Simulation summary

Task: estimate the r2SCAN meta-GGA result for Mn occupying a Si site at the coincidence-site-lattice Σ5 (210)[001] symmetric tilt boundary in fluorite NiSi2 (substituting for Si 2.4 Å from the boundary plane, one solute atom per 1.30 nm²) (remark: not checked against measurements).
Answer: segregation energy from a substitutional site in bulk NiSi2 (negative if bound) 0.09 eV